DFT results

ScYN2 (P3m1), Ca substituting for Sc (site 2 of 3), 1 in 9 | PET-OMat-S (machine-learned potential) | substitution energy: 2.76 eV
Al3Pt2 (P-3m1, No. 164), Ga-on-Al substitution (GaAl) (11-fold site), 1-in-27 doping, with -0.8% equibiaxial strain parallel to (0001) | DFT (PBEsol) | substitution energy: 0.61 eV